Simulation summary

- monoclinic LiFeAl2O6 (C2/m), point defect Ru_{Fe}, 1 in 5: PBEsol+U (remark: not the ground state) net spin moment of the cell 15 μB, largest spin moment on one atom 2.899 μB
- MoIr3 (P63/mmc), La substituting for Mo, 1 in 6: r2SCAN meta-GGA lattice constant a 5.559 Å, lattice constant c 4.455 Å, mean distance from the doped site to its 12 nearest neighbours 2.859 Å, change in volume per atom 3.611 %
- Hf2SnS6, nanosheet: r²SCAN+D3(BJ)-ATM electron affinity 5.8 eV
- orthorhombic Sc4N2Te3 (Pnma), point defect Ca_{Sc} (9-fold site), 1 in 16: r2SCAN meta-GGA substitution energy 1.3 eV